Calculated properties

Q: What does r2SCAN with hybrid band edges give for the a-Al₀.₅Ba₀.₅O₀.₇₆N₀.₃₃/GaN insulator-semiconductor interface (remark: a learned potential made the glass; this method failed a lab check: barrier for electrons)?
A: The electron barrier is 1.021 eV.

Q: What does r2SCAN+rVV10 with HSE06 band edges give for a TaB₂(0001) [P6/mmm]/RuGa₂(001) [Fddd] Schottky contact (remark: this method failed a lab check: a barrier's change between two metals on one substrate)?
A: The electron barrier is 0.65 eV and the hole barrier is -0.06 eV.